DFT results

cubic potassium sodium copper chloride (KNa4Cu3Cl12) [Im-3]; r2SCAN meta-GGA; formation energy per atom: -1.36 eV atom⁻¹
orthorhombic Ca-Zn-In compound CaZn10In [Pmmm]; r2SCAN meta-GGA; formation energy per atom: -0.10 eV atom⁻¹